DFT results

gaseous [WI5]2 by PBE0-D3(BJ) (remark: a ground state's spin is unsure) => shortest W-I distance (centre to ligand) 2.633 Å, longest W-I distance (centre to ligand) 2.856 Å, intrinsic atomic orbital charge on the central W 0.70 e, Bader charge on the central W 1.52 e, distance between the two central atoms 4.269 Å